1. Y3Si5 (space group P-62m): r²SCAN density 4.26 g/cm³, energy above competing phases 19 meV/atom, cohesive energy 5.17 eV/atom, states at Fermi level 0.33 per eV per atom
2. Cu4SrBaO4 (space group #119): r²SCAN density 5.79 g/cm³, energy above competing phases 24 meV/atom, cohesive energy 4.58 eV/atom
3. NpGeS (space group #59): r²SCAN density 8.75 g/cm³, energy above competing phases 30 meV/atom, cohesive energy 5.08 eV/atom, states at Fermi level 0.57 per eV per atom
4. LiTl2AlF6 (space group Fm-3m): r²SCAN+rVV10 density 7.01 g/cm³, energy above competing phases 19 meV/atom, cohesive energy 4.54 eV/atom
5. IrNdSi (space group #109): r²SCAN density 9.63 g/cm³, energy above competing phases 39 meV/atom, states at Fermi level 0.41 per eV per atom
6. NaCl-type SnAs: r²SCAN density 6.77 g/cm³, energy above competing phases 29 meV/atom, cohesive energy 3.11 eV/atom, states at Fermi level 0.31 per eV per atom
7. Hf2NdCsO6 (space group #123): r²SCAN density 6.77 g/cm³
8. Zn2LiCsSb2 (space group #164): r²SCAN density 5.14 g/cm³, energy above competing phases 13 meV/atom, cohesive energy 2.19 eV/atom
9. RuScP (space group #189): r²SCAN density 6.58 g/cm³, energy above competing phases -163 meV/atom, cohesive energy 5.86 eV/atom, states at Fermi level 0.30 per eV per atom
10. Ni2ErTb2 (space group #12): r²SCAN density 9.04 g/cm³, energy above competing phases 10 meV/atom, states at Fermi level 0.71 per eV per atom
11. Mn2LiO4 (space group #10): r²SCAN+U density 4.49 g/cm³, energy above competing phases 105 meV/atom; vs measured: Mn2LiO4 (spinel, Fd-3m): density 4.2 g/cm³ (theoretical (X-ray) density)
12. Mo2BC (space group #63): r²SCAN density 8.62 g/cm³, energy above competing phases 62 meV/atom, cohesive energy 6.53 eV/atom, states at Fermi level 0.36 per eV per atom; vs measured: density 8.74 g/cm³ (from unit cell)